The reaction O-SiH(NMe2)2* + H2O → O-SiH(NMe2)(OH)* + HNMe2 (co-reactant's ligand exchange; following O-H* + SiH(NMe2)3 → O-SiH(NMe2)2* + HNMe2; the grafted Si is bonded to one O of the surface) on amorphous SiO2 with 4.1 OH per nm² (1.45 nm² cell) was studied in rev-vdW-DF2//r2SCAN+rVV10 (remark: r2SCAN+rVV10 missed its lab check on barriers; a higher saddle may lie on the way; one patch of a glass that a learned potential made), where its activation barrier (from the adsorbed state) equals 0.46 eV, its transition-state energy (relative to the separated reactants) equals -0.03 eV and its overall barrier (largest rise from any state to a later one, desorption included) equals 0.46 eV.

The reaction Si2H6(g) → SiH3* + SiH3* (dissociative adsorption) at two neighbouring rebonded atoms at a step's foot (bare Si and bare Si) on otherwise H-covered Si(001)-2×1 with rebonded SB steps (4.73 nm² cell) was studied in rev-vdW-DF2//r2SCAN+rVV10 (remark: r2SCAN+rVV10 missed its lab check on barriers), where its activation barrier (from the adsorbed state) equals 0.11 eV, its transition-state energy (relative to the separated reactants) equals -0.33 eV, its reverse barrier equals 2.41 eV and its overall barrier (largest rise from any state to a later one) equals 0.11 eV.